With r²SCAN, we obtain for Nb$_4$ZnGaC$_2$ in P$\bar{6}$m2 a theoretical density of 7.59 g/cc, an E$_{compound}$ − E$_{competing}$ phases of 45 meV atom⁻¹, a cohesive energy of 6.18 eV/atom and a total DOS at the Fermi energy of 0.37 per eV per atom.
With r2SCAN+rVV10, we obtain for Ba$_5$Zr$_5$Ge$_2$S$_{19}$ in C2/m a min ω$_{opt}$(Γ) of 9 cm⁻¹, a wavenumber of the highest vibrational mode at the Brillouin zone center with TO–LO splitting of 446 cm⁻¹ and a mean wavenumber of the polar vibrational modes of 23 cm⁻¹.
With r²SCAN, we obtain for LuTaC$_2$ in R$\bar{3}$m a V/N of 12.4 A^3/atom.
With r2SCAN+rVV10, we obtain for CaLu$_2$Po$_4$ in Imma a V/N of 35.0 A^3/atom.